First-principles data

crystal & space group & functional & net moment [μB per atom] \\
\hline
Cs$_4$Ti$_2$S$_7$ & C2 & r2SCAN+rVV10 & 0.00 \\
RbAs2F7 & C2/c & r2SCAN & 0.00 \\
LuSI & Pmmn & r2SCANh & 0.00 \\
β-titanium trichloride & - & r2SCAN+U+rVV10 & 0.00 \\
pyrite-type cobalt diselenide & - & r2SCAN & 0.33 \\
cadmium tellurite & R-3 & r2SCAN+rVV10 & 0.00 \\
Cs3Mo2Cl9 & P63/mmc & r2SCAN+U+rVV10 & 0.00 \\
ZnGaBS$_4$ & I-4 & r2SCANh & 0.00 \\
Cu3OCl4 & P2/c & rev-vdW-DF2 & 0.00 \\
ZrTa2Os2Ir & Imma & r2SCAN & 0.00 \\
CsMnBr2Cl3 & Imma & r2SCAN+rVV10 & 0.00 \\
YMnFeO$_4$ & P2/m & r2SCAN+U & 0.00 \\
SrRh$_6$Sb$_4$ & P-6m2 & r2SCAN & 0.00 \\
Ta4WC4 & I4/m & PBE & 0.00 \\
LuPaPt$_2$ & Pmmn & r2SCAN & 0.00 \\
ZnInBS$_4$ & I-4 & r2SCANh & 0.00 \\